{"formula": "orthorhombic MgGeN2", "sg": "Pna21", "case": "As substituting for Mg, 12.5% As", "xc": "DFT (PBEsol)", "computed E_LUMO − E_HOMO [eV]": 0.274}
{"formula": "MgZnO2", "sg": "Pmma", "case": "(100) surface, 14.8 Å film", "xc": "vdW-DF2", "remark": "doubtful: it includes the strain energy of another functional's geometry", "surface energy γ [J m⁻²]": 0.6}
{"formula": "Cs₅CuSb₂ (cesium copper antimonide)", "sg": "R-3m, no. 166", "case": "(11-20) facet, 9.5 Å film", "xc": "HSE06 hybrid DFT", "computed band gap E_g [eV]": 0.5}
{"formula": "AlAs₂Ga₅P₄(010) surface", "sg": "Cm, no. 8", "case": "5.8 Å film", "xc": "HSE06 hybrid DFT", "computed smallest valence-to-conduction band gap at the same k-point [eV]": 1.233}
{"formula": "CN₂Nb₃", "sg": "R32, no. 155", "case": "neutral antisite nitrogen on the carbon sublattice, 48-atom cell, from the pure elements", "xc": "HSE06 hybrid DFT", "remark": "doubtful: it includes the strain energy of another functional's geometry", "E_form [eV]": -1.3}
{"formula": "MgBi₂Te₄ (magnesium bismuth telluride)", "case": "isolated sheet", "xc": "SG4", "E_vac − E_CBM [eV]": 3.9}
{"formula": "SrCaMo₂O₈ (strontium calcium molybdenum oxide)", "sg": "I-4, no. 82", "xc": "TASK", "electron effective mass m* [m_0]": 3.11}
{"formula": "LiTCB", "sg": "P-43m, no. 215", "case": "germanium at the boron position, 1 in 4", "xc": "HSE06 hybrid DFT", "remark": "doubtful: it includes the strain energy of another functional's geometry", "substitution energy E_sub [eV]": 5.3}
{"formula": "Ti-Nb-Co compound Ti₄NbCo₅", "sg": "P4/mmm, no. 123", "case": "(110) facet, 8.2 Å film", "xc": "DFT (PBEsol)", "remark": "doubtful", "largest single-site spin moment (m_max) [Bohr magnetons]": 0.170}
{"formula": "Cs-Na-Bi compound CsNa₂Bi", "sg": "P-3m1, no. 164", "case": "(0001) facet, 11.4 Å film", "xc": "r2SCAN+SOC", "E_vac − E_CBM [eV]": 1.4}
{"formula": "RhZn2Ga", "sg": "P63/mmc", "case": "(0001) surface, 4.0 Å film", "xc": "r2SCAN+D3(BJ)", "surface energy γ [J m⁻²]": 1.5}
{"formula": "ditin trioxide", "sg": "C2/m, no. 12", "xc": "r2SCAN+D3(BJ)", "cell volume per atom [Å3/atom]": 16}
{"formula": "La5Pd5Zn2", "sg": "C2/m", "case": "neutral La vacancy (10-fold site), 36-atom cell", "xc": "vdW-DF", "DOS within ~0.4 eV of E_F [states/eV per atom]": 0.725}
{"formula": "V5Pd7", "sg": "C2/m", "case": "(100) surface, 4.1 Å film", "xc": "HSE06 hybrid DFT", "spin polarization near the Fermi level [%]": -14.27, "largest single-site spin moment (m_max) [Bohr magnetons]": 2.562}
{"formula": "SSe₇TaW₃", "sg": "P3m1, no. 156", "case": "neutral antisite tantalum on the tungsten sublattice (site 1 of 3), 36-atom cell", "xc": "r2SCAN+SOC", "DOS within ~0.4 eV of E_F [states/eV per atom]": 0.273}
{"formula": "AgFeZr2F11", "sg": "C2/m", "case": "Sc substituting for Zr, 1 in 4", "xc": "r2SCAN+rVV10", "total magnetization of the cell [Bohr magnetons]": 9, "largest single-site spin moment (m_max) [Bohr magnetons]": 3.950}
{"formula": "BaLaNO", "sg": "R3m", "case": "(11-20) surface, 5.7 Å film", "xc": "r2SCAN meta-GGA", "surface energy γ [J m⁻²]": 1.1}
{"formula": "Hf2FePtSb2", "sg": "I-42d", "xc": "HSE06 hybrid DFT", "cell volume per atom [Å3/atom]": 20}
{"formula": "Co-Ni-Cu compound Co₂Ni₃Cu₂", "sg": "I4mm, no. 107", "case": "neutral cobalt-site vacancy (next to 4 Co and 8 Ni), 35-atom cell, from the pure elements", "xc": "BEEF-vdW", "remark": "doubtful: it includes the strain energy of another functional's geometry", "E_form [eV]": 1.4}
{"formula": "Mg-La-Sn compound MgLaSn", "sg": "P-62m, no. 189", "xc": "DFT-LDA", "DOS within ~0.4 eV of E_F [states/eV per atom]": 0.753}
{"formula": "ytterbium dirhodium disilicide", "sg": "I4/mmm, no. 139", "case": "iron at the rhodium position, 1 in 10", "xc": "r2SCAN+rVV10", "substitution energy E_sub [eV]": 1.7}
{"formula": "CGe₅Si₂", "sg": "Pm, no. 6", "case": "aluminum at the germanium position (site 4 of 5), 5% Al", "xc": "r2SCAN+D3(BJ)-ATM", "DOS within ~0.4 eV of E_F [states/eV per atom]": 0.134}
{"formula": "AgBaCuO₄Sr", "sg": "Pmmm, no. 47", "xc": "PBEsol+DMFT", "highest long-lived on-site d-electron moment in the paramagnetic (PM) phase [Bohr magnetons]": 0.013, "instantaneous d-shell moment (maximum over sites) [Bohr magnetons]": 0.365, "QP mass enhancement": 1.003}
{"formula": "NiGa5", "sg": "I4/mcm", "case": "Pt substituting for Ni, 1 in 4", "xc": "r2SCAN meta-GGA", "substitution energy E_sub [eV]": -0.9}